Calculated properties

We ran HSE on an N dangling bond (backed by two Si) near the interface of SiO2 on Si3N4 (model 2) (0.9 Å into the amorphous Si3N4 from interface 2) (remark: one site in one model; one charge is only metastable; the glass itself may hold the carrier; the defect moves or rebonds away from this site; this method missed its lab check) and found that its (+1/0) charge transition level above the a-Si₃N₄ VBM is -0.36 eV.